We ran DD-r2SCAN on the point defect Ni(Hf) in monoclinic HfO2 (P2_1/c, monoclinic) (total spin moment of 1 μB in the -1 charge state and 2 μB in the -2 charge state) (remark: the spin is unsure; the host also self-traps holes; such values missed their lab check) and found that its vertical PL energy, valence band hole captured by the defect at q = -2 is 0.64 eV and its vertical absorption energy for exciting a valence band electron to the defect at charge -1 is 2.88 eV.